1. GaTcO<sub>4</sub>(3 1 0) slab [I4<sub>1</sub>md, no. 109]: r2SCAN meta-GGA E<sub>surf</sub> 1.11 J m⁻²